Calculations on Ru substituting for Ti at the coincidence interface of C54 TiSi2(001) with Ti-terminated TiN(111) (one solute atom per 1.38 nm², matched at 7:19 surface cells, rotated by 4.2°, TiN strained by -3.1% and -3.6%, with a the shortest axis and c the longest) with r2SCAN (remark: not checked against measurements; an idealized interface, with no sites tried inside the TiN; may not be fully relaxed; the host has moments that may be an artifact; the interface was relaxed in a higher electronic state; the conductor would break within itself first) yield a free-surface segregation energy from a substitutional site in bulk TiSi2 (negative if bound) (solute on the TiN fracture surface) of 1.15 eV.
With r2SCAN, we obtain for Co substituting for Ti at the coherent interface of C54 TiSi2(001) with O-terminated α-quartz SiO2(0001) (one solute atom per 0.59 nm², matched at 1:1 surface cells, rotated by 0.1°, SiO2 strained by -2.9% and -3.4%, with a the shortest axis and c the longest) (remark: not checked against measurements; an idealized interface, with no sites tried inside the SiO2; the host has moments that may be an artifact; the conductor would break within itself first; the fracture surfaces are metastable; the bare oxygen-rich face may have a lower form) a free-surface segregation energy from a substitutional site in bulk TiSi2 (negative if bound) (solute on the TiSi2 fracture surface) of -2.17 eV.